r²SCAN predicts that Co substituting for Si at the asymmetric 61.9° grain boundary (1 -5 5)/(-7 -1 1) (Σ17) in fluorite CoSi2 (lowest-energy of the configurations sampled, 7.93 antisite atoms nm⁻²) (remark: not checked against measurements; a lower structure may exist) has a per-antisite average segregation energy relative to a bulk CoSi2 substitutional site (negative values favour segregation) of -1.19 eV.